Task: estimate the HSE result for VTiMnSe4 (space group P1).
Answer: unit-cell edge length a 7.131 Å, cell parameter along the b axis 7.330 Å and cell length c 7.299 Å

Q: What does HSEsol give for a (0001) slab of Al3Zn4 (space group P63/m) (thickness t = 6.9 Å)?
A: The calculated Eg is 0.00 eV.

Task: estimate the HSE result for a Ta atom occupying a Ge lattice site (TaGe) (6-fold site) in titanite-type CaGe2O5 (space group C2/c) (1 of 8 replaced) (remark: doubtful: it includes the strain energy of another functional's geometry).
Answer: ΔE_sub -2.27 eV

Task: estimate the r²SCAN result for a neutral S vacancy defect (VS) (next to 4 Cd and 2 Mg) in Cd2Mg2S3Se (space group Cmmm) (32-atom cell, chemical potentials of the pure elements).
Answer: ΔEf 2.87 eV

Task: estimate the HSE result for a neutral Rh vacancy in LaRh2CoGa4 (space group R-3m) (32-atom cell).
Answer: DOS near EF (about ±0.4 eV) 0.313 states/eV per atom

Task: estimate the HSEsol result for a neutral Nb vacancy defect (VNb) in MoNbO4 (space group I-4m2) (30-atom host supercell) (remark: doubtful: the run may have ended in a false, metastable or unconverged electronic or spin state).
Answer: DOS near EF (about ±0.4 eV) 0.294 states/eV per atom

Task: estimate the PBEsol+DMFT result for a neutral Mn-on-Ca antisite (MnCa) in MnCa2SbO6 (space group C2/m) (40-atom host supercell) (remark: not the ground state).
Answer: largest long-lived d-shell local moment in the paramagnetic state 4.878 μ_B and max. instantaneous d moment 4.890 μ_B

Q: What does DD-RSH-CAM give for ZrHfLa2O7 (space group Imma)?
A: The calculated max. energy gap near EF is 7.046 eV and the calculated HOMO-LUMO energy gap ΔEHL is 7.046 eV.

Task: estimate the HSE result for a neutral Sb-on-In antisite (SbIn) in AlInPSb (space group Pmc21) (32-atom cell, chemical potentials of the pure elements) (remark: doubtful: it includes the strain energy of another functional's geometry).
Answer: ΔEf 1.82 eV

Task: estimate the r2SCAN+D3(BJ) result for an In atom occupying a Mo lattice site (In_Mo) (next to 3 S and 3 Se) in V2Mo2S5Se3 (space group P1) (1 of 4 replaced) (remark: doubtful).
Answer: total magnetization of the cell 2.195 μ_B

Q: What does GGA-PBEsol give for a (001) slab of NiCo (space group Pnma) (thickness t = 9.9 Å) (remark: doubtful)?
A: The DOS near EF (about ±0.2 eV) is 1.151 states/eV per atom and the spin polarisation of the electronic states near the Fermi level is -82.11 %.

Q: What does GGA-PBEsol give for As substituting for O (next to 2 Sc and 1 Ta) in wolframite-type ScTaO4 (space group P2/c) (1 in 16)?
A: The ΔE_sub is 8.01 eV.

Q: What does DFT-LDA give for a sheet of YGaI4 (space group C2/m) (2 layers)?
A: The harmonic mean of the directional hole effective masses is 0.437 m_e.

Q: What does r²SCAN give for Al3CuAg4 (space group P2/m)?
A: The unit-cell edge length a is 4.871 Å, the cell parameter along the b axis is 2.860 Å and the cell length c is 9.047 Å.

Task: estimate the HSE result for a Pt atom occupying a Pd lattice site (PtPd) in a sheet of palladium tetrafluoride (1 of 4 replaced) (remark: doubtful).
Answer: calculated max. energy gap near EF 0.843 eV

Q: What does MGGAC give for a (10-11) slab of Zr2Hf (space group P6/mmm) (thickness t = 10.0 Å)?
A: The DOS near EF (about ±0.2 eV) is 1.204 states/eV per atom.

Q: What does HSE12s give for the (100) surface of Al5P2Sb3 (space group I-4m2) (8.3 Å film)?
A: The CBM depth below vacuum is 4.08 eV.

Task: estimate the r²SCAN result for Sc4C2SbAs (space group Amm2).
Answer: DOS near EF (about ±0.4 eV) 0.256 states/eV per atom

Q: What does r²SCAN give for a (100) surface slab of In3Au (roughly 10 Å in thickness, outermost In sites occupied by Sn)?
A: The vacuum work function is 4.29 eV.

Q: What does r²SCAN give for Cu2SiO3 (space group Cmc21)?
A: The unit-cell edge length a is 10.84 Å, the cell parameter along the b axis is 5.224 Å and the cell length c is 5.052 Å.

Q: What does GGA-PBEsol give for a Mo atom occupying a Cr lattice site (MoCr) (12-fold site) in Cr5P4 (space group I4/m) (1 of 15 replaced)?
A: The DOS near EF (about ±0.4 eV) is 0.586 states/eV per atom.

Q: What does HISS give for a sheet of W3Mo2S5Se5 (space group Cm) (1 layer) (remark: doubtful)?
A: The CBM depth below vacuum is 3.84 eV.

Task: estimate the HISS result for an Ag atom occupying a Ni lattice site (AgNi) in Ni2MgSb (space group Fm-3m) (1 of 16 replaced).
Answer: DOS near EF (about ±0.4 eV) 0.270 states/eV per atom

Task: estimate the r²SCAN result for a P atom occupying a S lattice site (PS) (site 2 of 6) in a sheet of MoW4S6Te4 (1 of 18 replaced).
Answer: total magnetization of the cell 1 μ_B and maximum spin magnetic moment on a single atom 0.193 μ_B

Task: estimate the PET-MAD-S 1.6 (machine-learned potential) result for Nb substituting for Ta in Ta4Mo5 (space group I4/mmm) (1 in 12).
Answer: ΔE_sub 0.10 eV

Task: estimate the PET-MAD-S 1.6 (machine-learned potential) result for a (001) slab of YLaGe3 (space group Cmcm) (thickness t = 4.0 Å).
Answer: surface energy σ 0.95 J/m2

Task: estimate the r²SCAN result for a (010) slab of ZnMg2O3 (space group Cmmm) (thickness t = 19.1 Å).
Answer: E_vac − E_VBM 4.52 eV

Task: estimate the r2SCAN+SOC result for Zn substituting for In in Ni3InSnS2 (space group R-3m) (1 in 4).
Answer: DOS near EF (about ±0.4 eV) 0.432 states/eV per atom

Q: What does optB86b-vdW give for a Te atom occupying a S lattice site (TeS) (next to 6 Pb) in Sn2Pb3S2Se3 (space group R3m) (1 of 8 replaced) (remark: doubtful: it includes the strain energy of another functional's geometry)?
A: The ΔE_sub is 0.89 eV.

Q: What does sX-LDA give for a (010) slab of RbCO2 (space group Pbam) (thickness t = 11.3 Å)?
A: The calculated Eg is 0.00 eV.

Task: estimate the LAK result for a Sb atom occupying a Ge lattice site (Sb_Ge) in V2Ta2GeSi (space group P4mm) (1 of 4 replaced) (remark: doubtful: it includes the strain energy of another functional's geometry).
Answer: ΔE_sub 1.78 eV

Task: estimate the N12 result for ZnPdYb (space group Pnma).
Answer: DOS near EF (about ±0.4 eV) 0.369 states/eV per atom